First-principles data

Q: What does rev-vdW-DF2 give for the band of the symmetric C-H stretch of CH3 bonded to Si (3 modes per cell) at the reacting site before the step O-SiMe3* + WF6 → O-WF5* + SiMe3F (earlier: SiMe3(NMe2) binds at O-H and loses NMe2 as HNMe2) on α-cristobalite SiO2(101) with 4.9 single silanols per nm² (1.6 nm² cell) (remark: not checked against measurements)?
A: The surface-normal component of the infrared intensity per cell is 2.5 km/mol.